Simulation summary

tetragonal AgTi₄ (I4/mmm, No. 139) (+3% [100]/[001] shear strain) was studied in GGA-PBEsol (remark: without LO-TO splitting), where its highest-frequency Γ mode without LO–TO splitting equals 262 cm^-1.
tetragonal LiSr₂AgO₄ (P4/mmm, No. 123) (uniaxial strain ε = +3% along [001]) was studied in MACE-MPA-0+D3(BJ) (machine-learned potential) (remark: without LO-TO splitting), where its highest-frequency Γ mode without LO–TO splitting equals 551 cm^-1.